Simulation summary

r2SCANh predicts that LiAsO₃ in Pnma has a ΔEf of -1.67 eV atom⁻¹.
DFT-PBE predicts that NaO in P6̄2m has a ΔEf of -1.05 eV atom⁻¹. Measurements on it find a formation enthalpy of -1.324 eV/atom (298 K).
DFT (r2SCAN) gives LaMgIrIn3 in Cmcm a ΔEf of -0.52 eV atom⁻¹.
DFT (r2SCAN) gives Cu4ScO8 in I-4 a ΔEf of -1.04 eV atom⁻¹.
HSEsol predicts that K₄HfS₄ in P4̄3m has a ΔEf of -1.25 eV atom⁻¹.
DFT-PBE gives LiMn2CuN in P4/mmm a ΔEf of -0.21 eV atom⁻¹.
DFT (r2SCAN) gives SrCdGe in P6₃/mmc a ΔEf of -0.57 eV atom⁻¹.
DFT (r2SCAN) gives Sm₆MoTe₂ in P6̄2m a ΔEf of -0.66 eV atom⁻¹.
DFT-PBEsol predicts that Cr₄FeGaSi₂ in I4/mcm has a ΔEf of -0.24 eV atom⁻¹.
DFT-PBE gives Li₆AlSi in R3̄m a ΔEf of -0.19 eV atom⁻¹.
DFT (r2SCAN) gives BaAuP in P6̄m2 a ΔEf of -1.03 eV atom⁻¹.
r2SCAN+rVV10 gives LaHBr₂ in P6₃/mmc a ΔEf of -1.83 eV atom⁻¹.
hybrid DFT (HSE06) gives LaTeF in P63/mmc a ΔEf of -2.96 eV atom⁻¹.
DFT-PBE gives LiPt in P-6m2 a ΔEf of -0.61 eV atom⁻¹.
r2SCAN+rVV10 predicts that Gd2CF2 in P-3m1 has a ΔEf of -2.63 eV atom⁻¹.
DFT (r2SCAN) predicts that CsCuHfSe₃ in Cmcm has a ΔEf of -1.31 eV atom⁻¹.